Calculated properties

| Compound | Space group | System | Theory | Remark | CBM depth below vacuum [eV] |
|---|---|---|---|---|---|
| (11-20) wurtzite CdO surface | P63mc | 7.2 Å thick layer | HSEsol | - | 5.07 |
| (0 0 1) Gd2S3 surface | Pnma | 22.6 Å thick layer | HSE12 | - | 3.27 |
| (11-20) CdHg3S2Te2 surface | R3m | 10.9 Å thick layer | HISS | - | 4.45 |
| ZrP2O6F2 | - | V_O^{×} in a sheet, 33-site supercell | r2SCAN | doubtful | 3.64 |
| (11-20) wurtzite MgS surface | - | 6.0 Å thick layer | r²SCAN+D4 | - | 2.56 |
| Cs2PdS2 | Cmc21 | (100) surface, 3.7 Å film | r²SCAN+D3(BJ) | - | 2.63 |
| KAsF6 | C2/m | (010) surface, 11.5 Å film | r2SCAN | - | 3.30 |
| (10-11) ilmenite-type NaMnCl3 surface | - | 21.6 Å thick layer | PBEsol | - | 3.44 |
| (1 1 0) NaLi2Sb surface | Fm-3m | 16.7 Å thick layer | r2SCAN | - | 2.60 |
| SrSbAsO6 | P312 | (11-20) surface, 7.7 Å film | r2SCAN | - | 4.55 |
| K2CdSiTe4 | - | thin film exposing the (100) face, about 13 Å thick, orientation given in the ordered crystal's axes, with selenium in place of the outermost tellurium | r2SCAN | - | 3.56 |
| Mo2SSe3 | - | Te_Se (site 2 of 3) in a sheet, sublattice concentration 1/18 | PBEsol | doubtful | 4.10 |
| YSc2InN4 | Imma | (110) surface, 4.6 Å film | HSE06 | - | 2.02 |
| AgCdInSe3 | Cm | (010) surface, 8.5 Å film | HSE12s | - | 4.17 |
| (0 0 1) β-BiFeO3 surface | Pnma | 8.1 Å thick layer | r2SCAN | not the ground state; doubtful | 4.44 |
| (1 1 0) NbMnCoGa surface | F-43m | 4.2 Å thick layer | HISS | doubtful | 4.20 |